DFT results

Compound  System  Method  Remark  Average initial-state O 1s core-level binding energy shift relative to the same atoms in the defect-free structure [eV]
amorphous InGaZnO4 of low density (5.24 g/cm³)  10 O atoms (those within 4 Å of the defect) at an O vacancy (charge 0; the missing O was bonded to 1 In and 3 Zn; nearest metals Zn at 1.8 Å, In at 1.9 Å, Zn at 2.3 Å and Zn at 2.7 Å)  r²SCAN  not checked against measurements; a learned potential made the glass  0.05